{"compound": "TiMnF6", "space_group": "R-3", "method": "r2SCAN meta-GGA", "highest spin magnetic moment among all atomic sites [Bohr magnetons]": 4.392}
{"compound": "Mn2CdSi", "space_group": "P4/mmm", "method": "HSE06 hybrid DFT", "remark": "doubtful", "lowest zone-centre optic mode frequency (negative when imaginary) [cm^-1]": 85.11}